DFT results

- C (Fd-3m), Fe interstitial defect, neutral defect with 2 unpaired electrons: r2SCAN distance from Fe to C (the nearest C) 1.73 Å, stretching force constant between Fe and C (the nearest C) 29.3 eV/Å², distance from Fe to C (the 2nd to 3rd nearest C) 1.79 Å, stretching force constant between Fe and C (the 2nd to 3rd nearest C) 22.1 eV/Å², distance from Fe to C (the 4th to 6th nearest C) 1.84 Å, stretching force constant between Fe and C (the 4th to 6th nearest C) 17.2 eV/Å²
- 4H-CSi, Fe interstitial defect, 4H phase, charge q = 0, 2 unpaired spins: HSE06 (remark: from a small supercell, whose images affect the defect strongly) distance from Fe to C (the nearest C) 1.85 Å, stretching force constant between Fe and C (the nearest C) 14.5 eV/Å², distance from Fe to C (the 2nd to 3rd nearest C) 2.03 Å, stretching force constant between Fe and C (the 2nd to 3rd nearest C) 12.3 eV/Å², distance from Fe to C (the 4th nearest C) 2.04 Å, stretching force constant between Fe and C (the 4th nearest C) 10.6 eV/Å²